Computed values

| Compound | Symmetry | System | Theory | Remark | Result |
|---|---|---|---|---|---|
| orthorhombic scandium lead niobium oxide ScPb2NbO6 | Amm2, #38 | neutral V_O defect (next to 2 Sc), cell size N_atoms = 30 | PBE0 | - | calculated HOMO-LUMO gap 2.319 eV |
| Cd5HgS3Te3 | P3m1 | Bi substituting for Te (site 2 of 3), 1 in 9 | PW91 | doubtful: the moment doesn't fit the electron count, so bands are partly filled on this k-mesh | calculated HOMO-LUMO gap 0.000 eV |
| YSc2InN4 | I-4m2 | Ca substituting for Y, 1 in 4 | DFT-PBE | - | calculated HOMO-LUMO gap 0.000 eV |
| rhombohedral VOF | R-3m, #166 | Pb_V defect, site fraction 1/8 | DFT-PBEsol | - | calculated HOMO-LUMO gap 0.000 eV |
| β-Ge3N4 | P63/m | Bi substituting for Ge, 1 in 12 | PBEsol+D3(BJ) | - | calculated HOMO-LUMO gap 0.000 eV |
| tetragonal ordered In0.25Ga0.25Al0.5N | P-42m, #111 | neutral V_In defect, cell size N_atoms = 32 | PBE0@PBE | - | calculated HOMO-LUMO gap 1.621 eV; total spin moment m_s of the cell 3 μB; maximum spin magnetic moment on a single atom 0.230 μB |
| monoclinic ordered Sn0.1Si0.9 | Cm, #8 | - | BLYP | - | calculated HOMO-LUMO gap 0.090 eV |
| rhombohedral Cd2PI | R3m, #160 | Si_P defect, site fraction 1/7 | HSEsol | doubtful: the step to a band edge, which was taken from another method's bands, may not hold here | calculated HOMO-LUMO gap 0.000 eV |
| rhombohedral Al2NP | R3m, #160 | neutral P_Al defect (3-fold site), cell size N_atoms = 28 | DFT-PBE | - | calculated HOMO-LUMO gap 0.000 eV |
| rhombohedral ordered Sc0.75Al0.25N | R-3m, #166 | Hg_Al defect, site fraction 1/4 | AM05 | - | calculated HOMO-LUMO gap 0.000 eV |
| SnSeO4 | Pnma | In substituting for Sn, 1 in 4 | HSEsol | - | calculated HOMO-LUMO gap 1.296 eV; total spin moment m_s of the cell 1 μB; maximum spin magnetic moment on a single atom 0.176 μB |
| trigonal Te | - | I_Te defect, site fraction 1/27 | DFT-PBE | - | calculated HOMO-LUMO gap 0.000 eV |